First-principles data

Calculations on the (100) surface of LiFeP (space group P4/nmm) (7.3 Å film) with r²SCAN (remark: doubtful: it includes the strain energy of another functional's geometry) yield a γ_surf of 1.78 J/m².

Calculations on the (001) surface of baddeleyite-type TiO2 (space group P21/c) (9.9 Å film) with SevenNet-0 (machine-learned potential) (remark: doubtful: the cells may differ in a second way, such as a distortion that only some of them made, so their differences needn't come from the stated change) yield a γ_surf of 0.61 J/m². Measurements on TiO2 (rutile, P42/mnm) find a mean surface energy of 2.2 J/m² (calorimetry).

Calculations on the (110) face of tetragonal CsTlClI (space group P4mm, No. 99) (slab thickness = 14.1 Å) with GGA-PBE yield a γ_surf of 0.07 J/m².

With GGA-PBEsol, we obtain for the (100) face of tetragonal In2GaNSb2 (space group I-4m2, No. 119) (slab thickness = 8.2 Å) a γ_surf of 0.38 J/m².

With PET-OMat-S (machine-learned potential), we obtain for the (11-20) face of trigonal GeSiC (space group P3m1, No. 156) (slab thickness = 4.9 Å) a γ_surf of 1.14 J/m².

With MACE-MPA-0+D3(BJ) (machine-learned potential), we obtain for the (10-10) surface of MgZn5O6 (space group P31m) (14.6 Å film) a γ_surf of 1.26 J/m².

Calculations on the (110) surface of CrFe2Al (space group Fm-3m) (7.9 Å film) with MACE-MPA-0 (machine-learned potential) yield a γ_surf of 2.08 J/m².

With MACE-MPA-0 (machine-learned potential), we obtain for the (001) face of B20-type MnGe (slab thickness = 4.7 Å) a γ_surf of 1.12 J/m².

Calculations on the (100) face of monoclinic CoCrSi2 (space group P2_1, No. 4) (slab thickness = 9.1 Å) with GGA-PBE yield a γ_surf of 2.45 J/m².

With GGA-PBE, we obtain for the (010) surface of CdPbO2 (space group P21/m) (4.0 Å film) (remark: doubtful: it includes the strain energy of another functional's geometry) a γ_surf of 0.40 J/m².

Calculations on the (11-20) face of A-type La2O3 (slab thickness = 9.8 Å) with r²SCAN yield a γ_surf of 1.15 J/m².

With GGA-PBE, we obtain for the (11-20) face of rhombohedral PtCuAl4 (space group R-3m, No. 166) (slab thickness = 6.2 Å) (remark: doubtful: it includes the strain energy of another functional's geometry) a γ_surf of 1.42 J/m².